| compound | symmetry | method | result |
|---|---|---|---|
| C<sub>13</sub>H<sub>23</sub>BN<sub>2</sub> | P2<sub>1</sub> | r2SCAN+rVV10 | electric field gradient V<sub>zz</sub> at B 0.75 ×10²¹ V/m²; η<sub>Q</sub>(B) 0.67; B quadrupolar coupling magnitude 0.733 MHz; highest zero-field quadrupole resonance frequency of the B nuclei 0.393 MHz |
| Hf<sub>2</sub>Pd<sub>4</sub>ZnAl | P-3m1 | r2SCAN | electric field gradient V<sub>zz</sub> at Hf -16.8 ×10²¹ V/m²; η<sub>Q</sub>(Hf) 0.00; Hf quadrupolar coupling magnitude 1367 MHz; highest zero-field quadrupole resonance frequency of the Hf nuclei 293 MHz; electric field gradient V<sub>zz</sub> at Zn 6.78 ×10²¹ V/m²; η<sub>Q</sub>(Zn) 0.00 |
| HfCo<sub>2</sub>RuB | P4/mmm | r2SCAN | electric field gradient V<sub>zz</sub> at B 0.02 ×10²¹ V/m² |
| C<sub>23</sub>H<sub>13</sub>NO<sub>2</sub> | P2<sub>1</sub>/m | r2SCAN+rVV10 | electric field gradient V<sub>zz</sub> at N -9.40 ×10²¹ V/m²; η<sub>Q</sub>(N) 0.21; N quadrupolar coupling magnitude 4.65 MHz; highest zero-field quadrupole resonance frequency of the N nuclei 3.73 MHz |
| CsLiPbSe2 | C2/m | r2SCAN+rVV10 | electric field gradient V<sub>zz</sub> at Cs -7.77 ×10²¹ V/m²; η<sub>Q</sub>(Cs) 0.20; Cs quadrupolar coupling magnitude 0.644 MHz; highest zero-field quadrupole resonance frequency of the Cs nuclei 0.138 MHz; electric field gradient V<sub>zz</sub> at Li 0.045 ×10²¹ V/m²; η<sub>Q</sub>(Li) 0.95 |
| CeTcPH | P4/nmm | r2SCAN | electric field gradient V<sub>zz</sub> at Tc 10.4 ×10²¹ V/m²; η<sub>Q</sub>(Tc) 0.00; Tc quadrupolar coupling magnitude 32.4 MHz; highest zero-field quadrupole resonance frequency of the Tc nuclei 5.40 MHz; electric field gradient V<sub>zz</sub> at P 0.54 ×10²¹ V/m²; η<sub>Q</sub>(P) 0.00 |
| C₃H₉AlCl₃P | P2₁/m | r2SCAN+rVV10 | electric field gradient V<sub>zz</sub> at Al -0.37 ×10²¹ V/m²; η<sub>Q</sub>(Al) 0.11; Al quadrupolar coupling magnitude 1.33 MHz; highest zero-field quadrupole resonance frequency of the Al nuclei 0.397 MHz; electric field gradient V<sub>zz</sub> at P -5.90 ×10²¹ V/m²; η<sub>Q</sub>(P) 0.03 |
| KPb<sub>2</sub>MoF<sub>8</sub> | P2/m | r2SCAN+U | electric field gradient V<sub>zz</sub> at K -1.96 ×10²¹ V/m²; η<sub>Q</sub>(K) 0.28; K quadrupolar coupling magnitude 2.86 MHz; highest zero-field quadrupole resonance frequency of the K nuclei 1.45 MHz; electric field gradient V<sub>zz</sub> at Pb 17.1 ×10²¹ V/m²; η<sub>Q</sub>(Pb) 0.92 |
| BaCu2Ga2Al | Cmcm | r2SCAN | electric field gradient V<sub>zz</sub> at Al 1.15 ×10²¹ V/m²; η<sub>Q</sub>(Al) 0.75; Al quadrupolar coupling magnitude 4.08 MHz; highest zero-field quadrupole resonance frequency of the Al nuclei 1.12 MHz |
| La<sub>2</sub>AuC<sub>2</sub> | C2/c | r2SCAN | electric field gradient V<sub>zz</sub> at La 6.81 ×10²¹ V/m²; η<sub>Q</sub>(La) 0.88; La quadrupolar coupling magnitude 33.9 MHz; highest zero-field quadrupole resonance frequency of the La nuclei 6.66 MHz; electric field gradient V<sub>zz</sub> at C -5.21 ×10²¹ V/m²; η<sub>Q</sub>(C) 0.03 |
| Ba<sub>2</sub>AlS<sub>4</sub> | P2<sub>1</sub>/m | r2SCAN+rVV10 | electric field gradient V<sub>zz</sub> at Al 2.28 ×10²¹ V/m²; η<sub>Q</sub>(Al) 0.47; Al quadrupolar coupling magnitude 8.07 MHz; highest zero-field quadrupole resonance frequency of the Al nuclei 2.33 MHz |
| La<sub>3</sub>Zn<sub>2</sub>Sn | P-3m1 | r2SCAN | electric field gradient V<sub>zz</sub> at Sn 1.35 ×10²¹ V/m²; η<sub>Q</sub>(Sn) 0.00 |
| K2AgIrCl6 | R-3 | r2SCAN+rVV10 | electric field gradient V<sub>zz</sub> at Cl 20.6 ×10²¹ V/m²; η<sub>Q</sub>(Cl) 0.03; Cl quadrupolar coupling magnitude 40.6 MHz; highest zero-field quadrupole resonance frequency of the Cl nuclei 20.3 MHz |
| RbTlHgTe<sub>2</sub> | P2/c | r2SCAN+rVV10 | electric field gradient V<sub>zz</sub> at Rb 2.48 ×10²¹ V/m²; η<sub>Q</sub>(Rb) 0.28; Rb quadrupolar coupling magnitude 8.01 MHz; highest zero-field quadrupole resonance frequency of the Rb nuclei 4.06 MHz; electric field gradient V<sub>zz</sub> at Tl 23.5 ×10²¹ V/m²; η<sub>Q</sub>(Tl) 0.27 |
| K<sub>6</sub>SrCl<sub>8</sub> | Fm-3m | r2SCAN+rVV10 | electric field gradient V<sub>zz</sub> at K 0.49 ×10²¹ V/m²; η<sub>Q</sub>(K) 0.66; K quadrupolar coupling magnitude 0.717 MHz; highest zero-field quadrupole resonance frequency of the K nuclei 0.384 MHz; electric field gradient V<sub>zz</sub> at Sr 0.00 ×10²¹ V/m² |
| K2CoBr2F2 | C2/m | r2SCAN+U | electric field gradient V<sub>zz</sub> at K 0.64 ×10²¹ V/m²; η<sub>Q</sub>(K) 0.68; K quadrupolar coupling magnitude 0.929 MHz; highest zero-field quadrupole resonance frequency of the K nuclei 0.499 MHz; electric field gradient V<sub>zz</sub> at Co 9.67 ×10²¹ V/m²; η<sub>Q</sub>(Co) 0.32 |
| CaRh<sub>2</sub>TeO<sub>6</sub> | R3 | r2SCAN | electric field gradient V<sub>zz</sub> at Ca 2.34 ×10²¹ V/m²; η<sub>Q</sub>(Ca) 0.00; Ca quadrupolar coupling magnitude 2.31 MHz; highest zero-field quadrupole resonance frequency of the Ca nuclei 0.495 MHz; electric field gradient V<sub>zz</sub> at Te -25.4 ×10²¹ V/m²; η<sub>Q</sub>(Te) 0.00 |
| SrCaY2Te4 | P2/m | r2SCAN+rVV10 | electric field gradient V<sub>zz</sub> at Sr -0.31 ×10²¹ V/m²; η<sub>Q</sub>(Sr) 0.64; Sr quadrupolar coupling magnitude 2.29 MHz; highest zero-field quadrupole resonance frequency of the Sr nuclei 0.369 MHz; electric field gradient V<sub>zz</sub> at Ca -0.07 ×10²¹ V/m²; η<sub>Q</sub>(Ca) 0.42 |
| C24H20N2O12 | P-1 | r2SCAN+rVV10 | electric field gradient V<sub>zz</sub> at N 2.98 ×10²¹ V/m²; η<sub>Q</sub>(N) 0.21; N quadrupolar coupling magnitude 1.47 MHz; highest zero-field quadrupole resonance frequency of the N nuclei 1.18 MHz |
| D019 TiCo<sub>3</sub> | P6<sub>3</sub>/mmc | r2SCAN | electric field gradient V<sub>zz</sub> at Ti -1.50 ×10²¹ V/m²; η<sub>Q</sub>(Ti) 0.00; Ti quadrupolar coupling magnitude 8.98 MHz; highest zero-field quadrupole resonance frequency of the Ti nuclei 1.93 MHz; electric field gradient V<sub>zz</sub> at Co -0.96 ×10²¹ V/m²; η<sub>Q</sub>(Co) 0.88 |
| Sr<sub>4</sub>PtIn | C2/c | r2SCAN | electric field gradient V<sub>zz</sub> at In 8.00 ×10²¹ V/m²; η<sub>Q</sub>(In) 0.59; In quadrupolar coupling magnitude 149 MHz; highest zero-field quadrupole resonance frequency of the In nuclei 24.2 MHz |
| Li<sub>2</sub>BaGeS<sub>4</sub> | I-42m | r2SCAN | electric field gradient V<sub>zz</sub> at S 14.0 ×10²¹ V/m²; η<sub>Q</sub>(S) 0.07; S quadrupolar coupling magnitude 23.5 MHz; highest zero-field quadrupole resonance frequency of the S nuclei 11.8 MHz |
| C26H24Cl6Ga2P2 | P-1 | r2SCAN+rVV10 | electric field gradient V<sub>zz</sub> at Ga -1.04 ×10²¹ V/m²; η<sub>Q</sub>(Ga) 0.70; Ga quadrupolar coupling magnitude 4.31 MHz; highest zero-field quadrupole resonance frequency of the Ga nuclei 2.33 MHz; electric field gradient V<sub>zz</sub> at P -4.78 ×10²¹ V/m²; η<sub>Q</sub>(P) 0.31 |
| Ti3VMo4 | Immm | r2SCAN | electric field gradient V<sub>zz</sub> at V -2.39 ×10²¹ V/m²; η<sub>Q</sub>(V) 0.24; V quadrupolar coupling magnitude 3.01 MHz; highest zero-field quadrupole resonance frequency of the V nuclei 0.640 MHz |